Computed values

formula, space group, system, theory, remark, result
Ba3HfTa2Se9, P63/mmc, "gap: HSE06, wavelength: 248, period: 100, width: 30, height: 150", "Meep, on r2SCAN+U with the gap of HSE06", -, wire grid polarizer contrast ratio at 248 nm 29.9 dB; pass-axis transmittance of the wire grid at 248 nm 46 %
cubic PbZr₆Te, "Pm3̄, cubic", -, r2SCAN+rVV10, -, mass per unit volume 8.23 g/cm3; decomposition energy ΔE_d (compound minus competing phases) 89 meV/atom; cohesion energy 5.50 eV atom⁻¹; electronic density of states at the Fermi level N(E_F) 1.20 per eV per atom
monoclinic caesium tantalate, "C2/m, monoclinic", -, HSE06, -, lattice thermal conductivity along the most conductive direction at 300 K from the Boltzmann transport equation with HSE06 1.53 W m⁻¹ K⁻¹
Pt3Si4, Pnma, -, "r2SCAN, from the Fermi surface", -, mean plasma frequency 3.45 eV
Mg2BeN2, R-3m, -, r²SCAN, -, bulk modulus K 109 GPa
monoclinic disilicon carbide, "P2₁, monoclinic", -, r²SCAN, -, magnetic moment 0.00 μB/atom
monoclinic Sc₁₀O₆Se₉, "C2/m, monoclinic", (130) surface plane, r2SCAN+rVV10, perhaps lowered by a distortion, specific surface energy 0.82 J/m²
hexagonal NiMg₄O₅, "P6₃/mmc, hexagonal", -, r2SCAN+U, -, formation energy from the elements -2.68 eV atom⁻¹
tetragonal chromium niobate, "I4₁md, tetragonal", "gap: HSE06, wavelength: 193, thickness: 500", r2SCAN+U with independent particles and HSE06's gap, -, absorption coefficient at 193 nm 85.18 per μm; theoretical maximum solar cell efficiency for a film 500 nm thick 0.3 %; ε_∞ (IPA) 5.35; Abbe number 20.2
tetragonal AlBiLaSr₂O₄, "P4/nmm, tetragonal", -, r²SCAN, -, mass per unit volume 6.33 g/cm3; decomposition energy ΔE_d (compound minus competing phases) 50 meV/atom; cohesion energy 5.61 eV atom⁻¹; electronic density of states at the Fermi level N(E_F) 0.07 per eV per atom
La4Ti2W7O27, Cmmm, "wavelength: 633, thickness: 10", r²SCAN, -, minimum plasma energy over polarizations 0.86 eV; median-to-maximum ratio of the plasma frequencies along the three principal axes 0.71; spectral width of the transparent region above the lowest plasmon frequency 1.81 eV; reflectivity at 633 nm 44 %; localized surface plasmon resonance quality factor −ε_1/ε_2 at 633 nm 0.84; color coordinate L* 49
hexagonal lanthanum monotelluride, "P6₃/mmc, hexagonal", spin-orbit: if heavy, "the bands' velocities (r2SCAN, with PBEsol's spin-orbit correction)", -, "plasma frequency (r2SCAN, with any SOC correction) 3.00 eV"
monoclinic hafnium tungstate, "C2/m, monoclinic", -, "a learned potential, harmonic, on a structure that the potential relaxed and DFT didn't", -, "lowest zone-center optical phonon frequency (MLIP, imaginary shown as negative) 53 cm⁻¹; ω_max(Γ) (MLIP, no LO-TO splitting) 1033 cm⁻¹; lowest phonon frequency at cell-doubling wavevectors from a machine-learning potential (negative if imaginary) 33 cm⁻¹; largest imaginary phonon frequency from a machine-learning potential (given as negative, 0 if none) 0 cm⁻¹; highest phonon wavenumber calculated with a machine-learning force field 1036 cm⁻¹; average vibrational frequency calculated with a machine-learned force field 386 cm⁻¹"
monoclinic NbTi₂GaScSbO₁₂, "Cm, monoclinic", -, r²SCAN, -, bulk modulus K 196 GPa
LiMgAlO3, Imm2, -, r²SCAN, -, mass per unit volume 3.55 g/cm3; decomposition energy ΔE_d (compound minus competing phases) 46 meV/atom; cohesion energy 5.49 eV atom⁻¹
CsIO3, R3m, (13-41) surface, r2SCAN+rVV10, -, specific surface energy 0.44 J/m²